Simulation summary

## rhombohedral NaLuS2(0001) slab (R-3m), a half-occupied layer of Na termination above S, from the bulk band edges
r2SCAN results
E_vac − E_CBM: 0.42 eV

## monoclinic AgInSeS(110) slab (Cc), Ag termination above Se, from the bulk band edges
HSE06 results
E_vac − E_CBM: 4.88 eV

## orthorhombic YCuO3(010) slab (Pnma), a half-occupied layer of Cu termination above O, from the bulk band edges
r2SCAN results
E_vac − E_CBM: 6.86 eV

## tetragonal ordered Mg0.5Cd0.5GeAs2(110) slab (I-4), As termination above MgGe, from the bulk band edges
r2SCAN+rVV10 results
E_vac − E_CBM: 4.31 eV

## hexagonal CsNiBr3(10-11) slab (P63/mmc), 0.5 Br (out of 2 Br) termination above a half-occupied layer of Ni, 1.5 Br (out of 2 Br) and CsBr, from the bulk band edges
HSE06 results
E_vac − E_CBM: 3.78 eV

## orthorhombic ordered Sn0.25Ge0.75Te(110) slab (Pmn21), a half-occupied layer of Te termination above Ge, from the bulk band edges
HSE06 results
E_vac − E_CBM: 3.79 eV

## tetragonal BaZnAsF(100) slab (P4/nmm), BaZnAsF termination above BaZnAsF, from the bulk band edges
HSE06 results
E_vac − E_CBM: 2.70 eV

## rhombohedral Sr6YGa(BO3)6(31-42) slab (R-3), Sr (out of Sr3B3O4) termination above O, a half-occupied layer of O, a half-occupied layer of O, Sr2B3O4 (out of Sr3B3O4) and 2 O, from the bulk band edges
r2SCAN results
E_vac − E_CBM: 0.39 eV